δ-Mn2GeO4: calculated and measured properties

Density: experiment: 5.68 g/cm³ (δ, Sr2PbO4 type, X-ray density); 5.676 g/cm³ (δ, Sr2PbO4 type, X-ray density, quenched from high pressure, X-ray diffraction); 5.69 g/cm³ (high-pressure form, orthorhombic, X-ray density, X-ray diffraction) | calculated: r2SCAN+U 5.66 g/cm³; r2SCAN+U+rVV10 5.71 g/cm³